At the r²SCAN level, cleavage fracture along a (100) sheet of C_i defects in Mo (space group Im3̄m) (C at the cleaved surface after relaxation, C areal density 2.52 nm⁻², i.e. 1 per 4 in-plane primitive cells, uncharged cell, interlayer spacing 1.58 Å at the cut) (remark: r2SCAN probably overstates the clean faces' magnetism) shows a C Bader charge of -1.38 e, a d_min(C-Mo) of 2.169 Å and a vertical position of C with respect to the outermost host atom (positive outward) of 0.55 Å. At the binary-encounter-Bethe (BEB) theory on G0W0 levels//ωB97X-D3(BJ) level, gaseous Si(OMe)3(OtBu) (name: (tert-butoxy)trimethoxysilane) (remark: not checked against measurements) shows an electron-impact ionization rate constant (Maxwellian EEDF, Te = 2 eV) of 4.2e-16 m³/s, an electron-impact ionization rate constant (Maxwellian EEDF, Te = 3 eV) of 4.2e-15 m³/s, an electron-impact ionization rate constant (Maxwellian EEDF, Te = 5 eV) of 3.2e-14 m³/s and an electron-impact ionization rate constant (Maxwellian EEDF, Te = 10 eV) of 1.9e-13 m³/s. At the DD-r2SCAN level, the Ti_Al defect in rhombohedral LaAlO₃ (space group R3̄c) (lowest-energy configuration for each charge state) (remark: rough, as the host's stress is far from linear; not checked against measurements) shows a relaxation volume for q = +1, EF at the VBM of 5.5 Å³, a relaxation volume in charge state +1 with the Fermi level at the conduction band minimum of 4.2 Å³, a linear strain dependence of the formation energy under in-plane biaxial tension on (001), defect charge +1, Fermi level pinned at the valence band edge of -120 meV/% and a dE^f/dε under [100] uniaxial tension, charge state +1, EF = EV of -28 meV/%. At the LAK on r2SCAN geometries level, an O atom (bonded to 1 In and 3 Zn at 1.92 to 2.10 Å) in amorphous indium zinc oxide with an atomic In:Zn ratio of 1:2 (undefected host, quenched structure no. 4) (remark: such values missed their lab check; a learned potential made the glass) shows a ¹⁷O quadrupolar coupling constant C_Q of 2.01 MHz. According to PBE0-D3(BJ)//ωB97X-D3(BJ), the reactant complex of the gas-phase oxidative addition Rh(EtCp) + H2S → RhH(EtCp)(SH) (S = 1) (remark: not checked against measurements) has an enthalpy change from the free reactants at 298 K of -110.6 kJ mol⁻¹. At the r²SCAN level, a self-supporting film (orientation (112), thickness 1.43 nm) of Pt₂Si (space group I4/mmm) (7-layer slab) shows a relaxed interlayer distance between layers 1 and 2 from the top of 1.979 Å, a relaxed interlayer distance between layers 2 and 3 from the top of 2.015 Å and a relaxed interlayer distance between layers 3 and 4 from the top of 2.020 Å. At the optB88-vdW on rev-vdW-DF2 geometries level, an ordered monolayer of the thiol C11H25NS (R-SH → RS* + ½ H2, R = 11-aminoundecyl) on unmodified rhodium (111) (4.02 molecules/nm², 1 per cell) (remark: not checked against measurements; noisy by about 0.05 eV) shows a work function of the bare surface of 5.46 eV. At the PBEsol on r2SCAN geometries level, vacancy-mediated Bi diffusion in TiTaN₂ (space group I4₁/amd) (ordered alloy, substitutional on the N site, paired with a N vacancy) (remark: not checked against measurements) shows an Eb(solute–vacancy), with Eb > 0 for attraction of 1.23 eV. According to PBEsol on HSE06 geometries, an O vacancy with added 2 H (charge +2; 5.9 Å into the amorphous InGa3Zn2O8 from the interface; nearest its centre are H at 1.0 Å, O at 1.7 Å and H at 1.8 Å) in a stack of amorphous HfO2 on amorphous InGa3Zn2O8 (remark: atoms' shifts narrowly missed their lab check; one small model of the interface; includes a wider rearrangement of the stack; atoms move off their sites; the passivant doesn't stay bonded at the defect) has an initial-state O 1s BE with the defect minus that without it, for one atom 4.4 Å from the defect center of 0.39 eV. According to rev-vdW-DF2//r2SCAN+rVV10, the etch step (*N)2(*NH)SiF + HF(g) + H2O(g) → (*N)(*NH)SiF2 + *NH + H2O(g) (HF breaking the Si-N back bond (to *N), with H2O as the proton's relay) on F/NH-terminated β-Si₃N₄(0001) (6.0 F/nm², 6.0 NH/nm²) (simulation cell of 1.50 nm²) (remark: r2SCAN+rVV10 missed its lab check on barriers) has an Ea (from the adsorbed state) of 1.18 eV, a transition-state energy relative to the separated reactants of 0.26 eV and a reverse activation energy relative to the adsorbed products of 0.45 eV. According to HSE06 on r2SCAN geometries, an O atom (bonded to 3 Ga; 3.59 Å from the defect) at an O vacancy holding two H (charge 0; as two H on metals; the missing O was bonded to 3 Ga; nearest metals Ga at 1.7 Å, Ga at 1.9 Å, Ga at 2.0 Å, Ga at 3.2 Å and Zn at 3.2 Å) in amorphous gallium zinc oxide with an atomic Ga:Zn ratio of 5:1 (remark: such values missed their lab check; a learned potential made the glass; includes a lasting rearrangement of the glass) has a ¹⁷O quadrupolar coupling constant C_Q of 5.64 MHz. At the rev-vdW-DF2 on r2SCAN+rVV10 geometries level, one N2 molecule in glassy Na₂Si₂O₅ (lowest-energy interstitial site of one cell, centre 2.92 Å from the nearest pristine host atom, shortest contact with the host N···Na 2.46 Å) (remark: not checked against measurements; a learned potential made the glass; bonds of the glass change) shows an E_sol (vs. free gas, < 0 if bound) of -0.24 eV.